First-principles data

| formula | system | method | remark | result |
|---|---|---|---|---|
| gaseous Cu(thd) | name: (2,2,6,6-tetramethyl-3,5-heptanedionato)copper | binary-encounter-Bethe (BEB) theory on Hartree-Fock orbitals with an ωB97M-V threshold | not checked against measurements; its ionization threshold is unsure | total ionisation cross section σ_ion for 8 eV electrons 0.00868 Å²; total ionisation cross section σ_ion for 10 eV electrons 0.395 Å² |
| gaseous CaMe | name: methylcalcium | binary-encounter-Bethe (BEB) theory on G0W0 levels//ωB97X-D3(BJ) | not checked against measurements | total ionisation cross section σ_ion for 8 eV electrons 1.28 Å²; total ionisation cross section σ_ion for 10 eV electrons 2.57 Å²; total ionisation cross section σ_ion for 12 eV electrons 3.61 Å²; total ionisation cross section σ_ion for 15 eV electrons 5.18 Å²; total ionisation cross section σ_ion for 20 eV electrons 6.95 Å²; total ionisation cross section σ_ion for 30 eV electrons 8.66 Å² |
| gaseous ZrBr | name: zirconium monobromide | binary-encounter-Bethe (BEB) theory on Hartree-Fock orbitals with an ωB97M-V threshold | not checked against measurements; a ground state's spin is unsure | total ionisation cross section σ_ion for 8 eV electrons 0.822 Å²; total ionisation cross section σ_ion for 10 eV electrons 2.02 Å²; total ionisation cross section σ_ion for 12 eV electrons 3.31 Å²; total ionisation cross section σ_ion for 15 eV electrons 5.53 Å²; total ionisation cross section σ_ion for 20 eV electrons 8.06 Å²; total ionisation cross section σ_ion for 30 eV electrons 10.4 Å² |
| gaseous V(SH) | name: (sulfanyl)vanadium | binary-encounter-Bethe (BEB) theory on G0W0 levels//ωB97X-D3(BJ) | not checked against measurements | total ionisation cross section σ_ion for 8 eV electrons 0.115 Å²; total ionisation cross section σ_ion for 10 eV electrons 0.833 Å²; total ionisation cross section σ_ion for 12 eV electrons 2.02 Å²; total ionisation cross section σ_ion for 15 eV electrons 3.71 Å²; total ionisation cross section σ_ion for 20 eV electrons 5.85 Å²; total ionisation cross section σ_ion for 30 eV electrons 8.32 Å² |
| gaseous AlH(NMe3) | name: hydrido(trimethylamine)aluminium | binary-encounter-Bethe (BEB) theory on G0W0 levels//ωB97X-D3(BJ) | not checked against measurements | total ionisation cross section σ_ion for 8 eV electrons 0.876 Å²; total ionisation cross section σ_ion for 10 eV electrons 2.05 Å²; total ionisation cross section σ_ion for 12 eV electrons 3.17 Å²; total ionisation cross section σ_ion for 15 eV electrons 4.92 Å²; total ionisation cross section σ_ion for 20 eV electrons 8.30 Å²; total ionisation cross section σ_ion for 30 eV electrons 12.8 Å² |
| gaseous Sc(allyl)3 | name: tris(allyl)scandium | binary-encounter-Bethe (BEB) theory on G0W0 levels//ωB97X-D3(BJ) | not checked against measurements | total ionisation cross section σ_ion for 8 eV electrons 0.133 Å²; total ionisation cross section σ_ion for 10 eV electrons 1.54 Å²; total ionisation cross section σ_ion for 12 eV electrons 3.06 Å²; total ionisation cross section σ_ion for 15 eV electrons 6.36 Å²; total ionisation cross section σ_ion for 20 eV electrons 12.7 Å²; total ionisation cross section σ_ion for 30 eV electrons 21.6 Å² |
| gaseous CrCp(OH) | name: (cyclopentadienyl)(hydroxo)chromium | binary-encounter-Bethe (BEB) theory on Hartree-Fock orbitals with an ωB97M-V threshold | not checked against measurements | total ionisation cross section σ_ion for 8 eV electrons 0.105 Å²; total ionisation cross section σ_ion for 10 eV electrons 0.513 Å²; total ionisation cross section σ_ion for 12 eV electrons 1.24 Å²; total ionisation cross section σ_ion for 15 eV electrons 2.58 Å²; total ionisation cross section σ_ion for 20 eV electrons 5.60 Å²; total ionisation cross section σ_ion for 30 eV electrons 10.3 Å² |
| gaseous Hf(EtCp)(NMe2)2 | name: bis(dimethylamido)(ethylcyclopentadienyl)hafnium | binary-encounter-Bethe (BEB) theory on G0W0 levels//ωB97X-D3(BJ) | not checked against measurements | total ionisation cross section σ_ion for 8 eV electrons 0.911 Å²; total ionisation cross section σ_ion for 10 eV electrons 2.67 Å²; total ionisation cross section σ_ion for 12 eV electrons 4.74 Å²; total ionisation cross section σ_ion for 15 eV electrons 9.16 Å²; total ionisation cross section σ_ion for 20 eV electrons 18.2 Å²; total ionisation cross section σ_ion for 30 eV electrons 30.7 Å² |
| gaseous Ru(CO)2(tBu-dad) | name: dicarbonyl(1,4-di-tert-butyl-1,4-diazabutadiene)ruthenium | binary-encounter-Bethe (BEB) theory on Hartree-Fock orbitals with an ωB97M-V threshold | not checked against measurements; a ground state's spin is unsure | total ionisation cross section σ_ion for 8 eV electrons 0.400 Å²; total ionisation cross section σ_ion for 10 eV electrons 0.852 Å²; total ionisation cross section σ_ion for 12 eV electrons 1.74 Å²; total ionisation cross section σ_ion for 15 eV electrons 4.53 Å²; total ionisation cross section σ_ion for 20 eV electrons 12.0 Å²; total ionisation cross section σ_ion for 30 eV electrons 24.3 Å² |
| gaseous Co(CO)(NO)(thf) | name: carbonyl(nitrosyl)(tetrahydrofuran)cobalt | binary-encounter-Bethe (BEB) theory on G0W0 levels//ωB97X-D3(BJ) | not checked against measurements; spin-contaminated | total ionisation cross section σ_ion for 8 eV electrons 0.156 Å²; total ionisation cross section σ_ion for 10 eV electrons 0.820 Å²; total ionisation cross section σ_ion for 12 eV electrons 1.56 Å²; total ionisation cross section σ_ion for 15 eV electrons 3.07 Å²; total ionisation cross section σ_ion for 20 eV electrons 7.24 Å²; total ionisation cross section σ_ion for 30 eV electrons 14.2 Å² |
| gaseous RuCp2 | name: bis(cyclopentadienyl)ruthenium | binary-encounter-Bethe (BEB) theory on G0W0 levels//ωB97X-D3(BJ) | not checked against measurements | total ionisation cross section σ_ion for 8 eV electrons 0.285 Å²; total ionisation cross section σ_ion for 10 eV electrons 1.86 Å²; total ionisation cross section σ_ion for 12 eV electrons 3.99 Å²; total ionisation cross section σ_ion for 15 eV electrons 7.86 Å²; total ionisation cross section σ_ion for 20 eV electrons 14.5 Å²; total ionisation cross section σ_ion for 30 eV electrons 23.9 Å² |
| gaseous CoCp(thf) | name: (cyclopentadienyl)(tetrahydrofuran)cobalt | binary-encounter-Bethe (BEB) theory on Hartree-Fock orbitals with an ωB97M-V threshold | not checked against measurements | total ionisation cross section σ_ion for 8 eV electrons 0.519 Å²; total ionisation cross section σ_ion for 10 eV electrons 1.48 Å²; total ionisation cross section σ_ion for 12 eV electrons 2.40 Å²; total ionisation cross section σ_ion for 15 eV electrons 4.39 Å²; total ionisation cross section σ_ion for 20 eV electrons 9.03 Å²; total ionisation cross section σ_ion for 30 eV electrons 16.7 Å² |
| gaseous BH(NMe3) | name: hydrido(trimethylamine)boron | binary-encounter-Bethe (BEB) theory on G0W0 levels//ωB97X-D3(BJ) | not checked against measurements; a ground state's spin is unsure | total ionisation cross section σ_ion for 8 eV electrons 0.952 Å²; total ionisation cross section σ_ion for 10 eV electrons 1.88 Å²; total ionisation cross section σ_ion for 12 eV electrons 2.62 Å²; total ionisation cross section σ_ion for 15 eV electrons 3.83 Å²; total ionisation cross section σ_ion for 20 eV electrons 6.74 Å²; total ionisation cross section σ_ion for 30 eV electrons 11.1 Å² |
| gaseous Ta(NEt2)3 | name: tris(diethylamido)tantalum | binary-encounter-Bethe (BEB) theory on G0W0 levels//ωB97X-D3(BJ) | not checked against measurements | total ionisation cross section σ_ion for 8 eV electrons 2.57 Å²; total ionisation cross section σ_ion for 10 eV electrons 4.59 Å²; total ionisation cross section σ_ion for 12 eV electrons 6.69 Å²; total ionisation cross section σ_ion for 15 eV electrons 12.1 Å²; total ionisation cross section σ_ion for 20 eV electrons 23.2 Å²; total ionisation cross section σ_ion for 30 eV electrons 38.7 Å² |
| gaseous HfCp2(OH) | name: bis(cyclopentadienyl)(hydroxo)hafnium | binary-encounter-Bethe (BEB) theory on G0W0 levels//ωB97X-D3(BJ) | not checked against measurements | total ionisation cross section σ_ion for 8 eV electrons 0.794 Å²; total ionisation cross section σ_ion for 10 eV electrons 2.02 Å²; total ionisation cross section σ_ion for 12 eV electrons 3.94 Å²; total ionisation cross section σ_ion for 15 eV electrons 7.61 Å²; total ionisation cross section σ_ion for 20 eV electrons 14.2 Å²; total ionisation cross section σ_ion for 30 eV electrons 23.6 Å² |
| gaseous LaCp | name: (cyclopentadienyl)lanthanum | binary-encounter-Bethe (BEB) theory on G0W0 levels//ωB97X-D3(BJ) | not checked against measurements; a ground state's spin is unsure; spin-contaminated | total ionisation cross section σ_ion for 8 eV electrons 3.72 Å²; total ionisation cross section σ_ion for 10 eV electrons 5.83 Å²; total ionisation cross section σ_ion for 12 eV electrons 7.69 Å²; total ionisation cross section σ_ion for 15 eV electrons 10.3 Å²; total ionisation cross section σ_ion for 20 eV electrons 13.8 Å²; total ionisation cross section σ_ion for 30 eV electrons 18.2 Å² |
| gaseous Rh(acac) | name: (acetylacetonato)rhodium | binary-encounter-Bethe (BEB) theory on Hartree-Fock orbitals with an ωB97M-V threshold | not checked against measurements; a ground state's spin is unsure; spin-contaminated | total ionisation cross section σ_ion for 8 eV electrons 0.142 Å² |
| gaseous Ru(MeCp)2 | name: bis(methylcyclopentadienyl)ruthenium | binary-encounter-Bethe (BEB) theory on Hartree-Fock orbitals with an ωB97M-V threshold | not checked against measurements | total ionisation cross section σ_ion for 8 eV electrons 0.321 Å²; total ionisation cross section σ_ion for 10 eV electrons 1.68 Å²; total ionisation cross section σ_ion for 12 eV electrons 3.70 Å² |
| gaseous CoCp(C2Me2) | name: (2-butyne)(cyclopentadienyl)cobalt | binary-encounter-Bethe (BEB) theory on Hartree-Fock orbitals with an ωB97M-V threshold | not checked against measurements; its ionization threshold is unsure; a ground state's spin is unsure | total ionisation cross section σ_ion for 8 eV electrons 0.0891 Å²; total ionisation cross section σ_ion for 10 eV electrons 0.837 Å²; total ionisation cross section σ_ion for 12 eV electrons 2.16 Å²; total ionisation cross section σ_ion for 15 eV electrons 4.10 Å²; total ionisation cross section σ_ion for 20 eV electrons 8.64 Å²; total ionisation cross section σ_ion for 30 eV electrons 15.6 Å² |
| gaseous BMe2(PH3) | name: dimethyl(phosphine)boron | binary-encounter-Bethe (BEB) theory on G0W0 levels//ωB97X-D3(BJ) | not checked against measurements | total ionisation cross section σ_ion for 8 eV electrons 0.511 Å²; total ionisation cross section σ_ion for 10 eV electrons 0.995 Å²; total ionisation cross section σ_ion for 12 eV electrons 1.57 Å²; total ionisation cross section σ_ion for 15 eV electrons 3.11 Å²; total ionisation cross section σ_ion for 20 eV electrons 6.61 Å²; total ionisation cross section σ_ion for 30 eV electrons 11.2 Å² |